First-principles data

Calculations on rubidium yttrium cadmium arsenide (RbYCdAs₂) [Cmc2₁] with GGA-PBEsol yield a formation energy of -0.69 eV/atom.
Calculations on the neutral oxygen interstitial (Oᵢ) in NaLiSiH₆ [F4̄3m] (36 atoms/cell) with GGA-PBE yield a computed widest gap near the Fermi level of 1.816 eV and a computed gap between filled and empty levels of 1.816 eV.
With HSE06@PBE, we obtain for Ga₂AlP₂Sb [I4̄m2] a computed smallest direct gap of 1.138 eV.
Calculations on BPS₄(100) surface [I4̄] (5.3 Å thick film) with GGA-PBEsol yield a surface energy of 0.45 J/m2.
With AM05, we obtain for a 2D form of GeC [P6̄m2] (3-layer stack) an ionization potential of 4.89 eV.
Calculations on GeCSi₆(010) surface [Cm] (9.1 Å thick film) with GGA-PBEsol yield a surface energy of 1.24 J/m2.
Calculations on the (100) face of LiSc intermetallic [P4/nmm] (9.6 Å thick film) with r²SCAN (remark: doubtful: it includes the strain energy of another functional's geometry) yield a surface energy of 0.94 J/m2.
With GGA-PBE, we obtain for B2 PdAl [Pm3̄m] a lattice constant a of 3.076 Å. Experimentally, it has a = 3.043 Å (CsCl type, high-temperature modification, X-ray diffraction).
With HSE06@PBE, we obtain for PbMgSSe [R3m] a computed band gap of 1.22 eV.
Calculations on ordered Ge₀.₂₅Si₀.₇₅ [P2₁/m] with GGA-PBE yield a formation energy of 0.03 eV/atom.
Calculations on ordered In₀.₄Ga₀.₆P(112̄0) surface [R3m] (4.0 Å thick film) with GGA-PBEsol yield a surface energy of 0.59 J/m2.
Calculations on the neutral hydrogen interstitial (Hᵢ) in β-Ta₂N (supercell size: 27 atoms, chemical potential limit: Ta-rich) with GGA-PBEsol yield a formation energy of 0.08 eV.
With PBE+D3(BJ), we obtain for a 2D form of BiSbTe₃ [P2/m] (1-layer slab) a cleavage energy of 0.45 J/m2.
Calculations on B2 LuAu(110) surface (14.8 Å thick film) with GGA-PBEsol yield a surface energy of 1.19 J/m2.
With GGA-PBEsol, we obtain for the (010) face of zirconium tungsten ruthenium silicide (Zr₃WRu₂Si₃) [Amm2] (11.8 Å thick film) a surface energy of 2.74 J/m2.
With PET-OMat-S (machine-learned potential), we obtain for ordered PdTe₁.₇₅S₀.₂₅ [R3] (remark: doubtful: the cell and its end members may not have kept one structure) an energy of mixing from PdTe2 and PdS2 in the Pa-3 structure of 25.16 meV/atom.
With PET-OMat-S (machine-learned potential), we obtain for OsRuFe6C8 [R3] a shear modulus (Hill average) of 110.5 GPa, a Young's modulus (Hill average) of 281.0 GPa, an elastic constant C11 of 383.1 GPa, an elastic constant C12 of 134.0 GPa, an elastic constant C13 of 84.39 GPa and an elastic constant C33 of 477.2 GPa.
Calculations on HfSiO₄(100) surface [I4̄m2] (5.6 Å thick film) with SevenNet-0+D3(BJ) (machine-learned potential) yield a surface energy of 0.81 J/m2.
Calculations on PdNiGeSi(010) surface [Pmc2₁] (6.1 Å thick film) with PET-OMat-S (machine-learned potential) yield a surface energy of 1.31 J/m2.
Calculations on ordered Cd₀.₈Zn₀.₂S₀.₆Se₀.₄ [R3m] with GGA-PBEsol yield a formation energy of -0.59 eV/atom.
Calculations on a neutral tellurium monovacancy (VTe) in antifluorite K₂Te (supercell size: 24 atoms, chemical potential limit: K-rich) with GGA-PBE yield a formation energy of 0.61 eV.
Calculations on a neutral copper monovacancy (VCu) in Be₃Cu intermetallic [C2/m] (24 atoms/cell) with PBE+D3(BJ) yield a density of states within about 0.4 eV of the Fermi level of 0.160 states/eV per atom.
Calculations on a lead-for-lithium substitution (PbLi) in ferroelectric LiNbO₃ [R3c] (substituted fraction x = 1/8) with r²SCAN (remark: doubtful: it includes the strain energy of another functional's geometry) yield a substitution energy of 4.27 eV.
With PET-OMAD-S (machine-learned potential), we obtain for a bromine-for-selenium substitution (BrSe) in ZnGeCSe [R3m] (substituted fraction x = 1/7) a substitution energy of -0.04 eV.